ThP2S6 (P4_2/m, tetragonal), (1 0 1) face, 11.3 Å thick film
functional: r²SCAN
mean nearest-neighbor separation: 2.103 Å
extent of the slab's atomic coordinates along the surface normal: 10.34 Å
shortest interatomic distance: 1.917 Å

AuCu2InSn4 (P-3m1), (11-20) surface, 10.8 Å film
functional: r²SCAN
mean nearest-neighbor separation: 2.665 Å
extent of the slab's atomic coordinates along the surface normal: 9.097 Å
shortest interatomic distance: 2.605 Å

Ca2Au6Sb (P-3m1, trigonal), (10-10) face, 16.5 Å thick film
functional: r²SCAN
mean nearest-neighbor separation: 2.822 Å
extent of the slab's atomic coordinates along the surface normal: 15.11 Å
shortest interatomic distance: 2.663 Å

LaTiO3 (lanthanum titanium trioxide) (C2/m, monoclinic), (0 0 1) face, 17.5 Å thick film
functional: r²SCAN
mean nearest-neighbor separation: 1.993 Å
extent of the slab's atomic coordinates along the surface normal: 15.62 Å
shortest interatomic distance: 1.773 Å

Cu5GaAl2 (I4/mmm, tetragonal), (1 0 0) face, 6.3 Å thick film
functional: r²SCAN
mean nearest-neighbor separation: 2.495 Å
extent of the slab's atomic coordinates along the surface normal: 4.548 Å
shortest interatomic distance: 2.484 Å

Ti3Pd2 (P4/mmm, tetragonal), (1 1 0) face, 6.0 Å thick film
functional: r²SCAN
mean nearest-neighbor separation: 2.714 Å
extent of the slab's atomic coordinates along the surface normal: 4.128 Å
shortest interatomic distance: 2.660 Å

AlB2N3 (P6_3/mcm, hexagonal), two-dimensional crystal, layer count 1
functional: r²SCAN+rVV10
mean nearest-neighbor separation: 1.513 Å
out-of-plane distance between the outermost atoms: 0.000 Å
lattice parameter a: 4.674 Å

Hf4ZrS10 (C2/m, monoclinic), two-dimensional crystal, 2-layer stack
functional: HSE06+D3
mean nearest-neighbor separation: 2.535 Å
out-of-plane distance between the outermost atoms: 8.920 Å
average spacing between adjacent layers: 6.038 Å

pyrite palladium diselenide, (0 1 0) face, 6.0 Å thick film
functional: PBEsol
mean nearest-neighbor separation: 2.462 Å
extent of the slab's atomic coordinates along the surface normal: 4.653 Å
shortest interatomic distance: 2.437 Å

rock salt lead telluride (Fm-3m, cubic), (1 1 0) face, 6.8 Å thick film
functional: r²SCAN
mean nearest-neighbor separation: 3.189 Å
extent of the slab's atomic coordinates along the surface normal: 4.527 Å
shortest interatomic distance: 3.144 Å

MgCuInTe3 (Cm, monoclinic), (0 1 0) face, 8.9 Å thick film
functional: HSE06
mean nearest-neighbor separation: 2.653 Å
extent of the slab's atomic coordinates along the surface normal: 7.294 Å
shortest interatomic distance: 2.555 Å

V2CrMn (Fm-3m, cubic), (1 1 0) face, 8.1 Å thick film
functional: r²SCAN
mean nearest-neighbor separation: 2.420 Å
extent of the slab's atomic coordinates along the surface normal: 6.030 Å
shortest interatomic distance: 2.383 Å

Zr6N5O (C2/m), (010) surface, 14.5 Å film
functional: r²SCAN
mean nearest-neighbor separation: 2.218 Å
extent of the slab's atomic coordinates along the surface normal: 13.11 Å
shortest interatomic distance: 2.121 Å

CaNiSiGe2 (I4mm), (100) surface, 4.2 Å film
functional: r²SCAN
mean nearest-neighbor separation: 2.466 Å
extent of the slab's atomic coordinates along the surface normal: 2.841 Å
shortest interatomic distance: 2.254 Å

Au4Cu5Zn (C2/m, monoclinic), (0 1 0) face, 3.9 Å thick film
functional: r²SCAN
mean nearest-neighbor separation: 2.564 Å
extent of the slab's atomic coordinates along the surface normal: 2.112 Å
shortest interatomic distance: 2.479 Å

SnSi3C2Ge2 (Fmm2, orthorhombic), (1 1 0) face, 12.3 Å thick film
functional: r²SCAN
mean nearest-neighbor separation: 2.042 Å
extent of the slab's atomic coordinates along the surface normal: 12.72 Å
shortest interatomic distance: 1.831 Å

LaRh2CoGa4 (R-3m, rhombohedral), (11-20) face, 6.2 Å thick film
functional: r²SCAN
mean nearest-neighbor separation: 2.530 Å
extent of the slab's atomic coordinates along the surface normal: 4.451 Å
shortest interatomic distance: 2.385 Å

NbW2 (Cmmm), (100) surface, 9.5 Å film
functional: r²SCAN
mean nearest-neighbor separation: 2.632 Å
extent of the slab's atomic coordinates along the surface normal: 8.025 Å
shortest interatomic distance: 2.445 Å

LaIr2Al2 (P4/nmm, tetragonal), (1 0 0) face, 8.5 Å thick film
functional: r²SCAN
mean nearest-neighbor separation: 2.583 Å
extent of the slab's atomic coordinates along the surface normal: 6.806 Å
shortest interatomic distance: 2.407 Å

ScNbP (Pnma, orthorhombic), (0 1 0) face, 5.3 Å thick film
functional: r²SCAN
mean nearest-neighbor separation: 2.601 Å
extent of the slab's atomic coordinates along the surface normal: 3.626 Å
shortest interatomic distance: 2.523 Å

VZrCN (R-3m, rhombohedral), (11-20) face, 7.7 Å thick film
functional: r²SCAN
mean nearest-neighbor separation: 2.040 Å
extent of the slab's atomic coordinates along the surface normal: 6.332 Å
shortest interatomic distance: 1.897 Å

MgY2Te4 (C2/m), (010) surface, 6.4 Å film
functional: HSE06
mean nearest-neighbor separation: 2.875 Å
extent of the slab's atomic coordinates along the surface normal: 5.207 Å
shortest interatomic distance: 2.719 Å

Sr2Ag (I4/mcm, tetragonal), (1 0 1) face, 10.5 Å thick film
functional: r²SCAN
mean nearest-neighbor separation: 3.170 Å
extent of the slab's atomic coordinates along the surface normal: 8.841 Å
shortest interatomic distance: 2.960 Å

Zr4Zn3Al (P4/mmm, tetragonal), (1 1 0) face, 6.5 Å thick film
functional: r²SCAN
mean nearest-neighbor separation: 2.872 Å
extent of the slab's atomic coordinates along the surface normal: 4.385 Å
shortest interatomic distance: 2.841 Å